Calculations on interfacial Nb in the Ir(111)/Ti-TiN(111) coincidence interface (Ti-terminated TiN) (1 solute per 1.02 nm², 16:13 surface unit cell match, twist angle 13.9°, TiN strain 0.8% and 0.8%) with DFT (r2SCAN) (remark: not checked against measurements; an idealized interface, with no sites tried inside the TiN) yield a segregation energy from a substitutional site in bulk Ir (negative if bound) (most stable site) of 0.18 eV.